At the DFT (PBEsol) level, zinc blende Al0.67Sc0.33N with Be on 12.5% of the cation sites and compensating vacancies on 4.17% of the N sites (stress-free, one quasi-random Al26Sc16Be6N46 cell) (remark: not checked against measurements) shows an a lattice parameter of 4.504 Å.